Computed values

| Formula | Symmetry | Functional | Remark | Hole mass (harmonic mean over directions) [m_e] |
|---|---|---|---|---|
| SrCuSF | P4/nmm, tetragonal | BLYP+D3(BJ) | doubtful | 0.963 |